Computed values

Within r2SCAN, Al₁₁S₁₆ in #115 is found to have a volume of 18.3 Å³ per atom.